Calculated properties

When Zr$_3$Se$_4$Te$_2$ [P-3m1] is calculated with DFT (PBEsol) (remark: doubtful: it includes the strain energy of another functional's geometry), the formation energy from the elements is -1.2 eV atom⁻¹. We ran rSCAN on HfZrN2 [Cm] (remark: doubtful: it includes the strain energy of another functional's geometry) and found that its formation energy from the elements is -2.0 eV atom⁻¹. When Al$_3$LuO$_6$ [R3] is calculated with DFT (PBEsol) (remark: doubtful: it includes the strain energy of another functional's geometry), the formation energy from the elements is -3.1 eV atom⁻¹. When AlB$_3$N$_4$ [C2/m] is calculated with PET-OMAD-S (machine-learned potential) (remark: doubtful: it includes the strain energy of another functional's geometry), the formation energy from the elements is -1.0 eV atom⁻¹. When potassium tetrafluoroargentate(II) [I4/mmm] is calculated with DFT (PBE) (remark: doubtful: it includes the strain energy of another functional's geometry), the formation energy from the elements is -2.1 eV atom⁻¹. We ran DFT-LDA on Os2P2NI [Pc] and found that its formation energy from the elements is 0.2 eV atom⁻¹. When tungsten triselenide [P4/ncc] is calculated with DFT (PBE), the formation energy from the elements is -0.1 eV atom⁻¹. When Ge$_3$Si$_3$N$_8$ [R3] is calculated with PET-OMat-S (machine-learned potential), the formation energy from the elements is -0.5 eV atom⁻¹. We ran PBE+U on SrMgMnF6 [P-31c] and found that its formation energy from the elements is -3.7 eV atom⁻¹. We ran r2SCAN+rVV10 on Al$_3$ScO$_6$ [R-3] (remark: doubtful: it includes the strain energy of another functional's geometry) and found that its formation energy from the elements is -3.5 eV atom⁻¹. When PtSi$_5$C$_5$Sn [P3m1] is calculated with DFT (PBE) (remark: doubtful: it includes the strain energy of another functional's geometry), the formation energy from the elements is 0.1 eV atom⁻¹. When AlGa$_2$InSb$_4$ [Pmm2] is calculated with DFT-LDA, the formation energy from the elements is -0.1 eV atom⁻¹.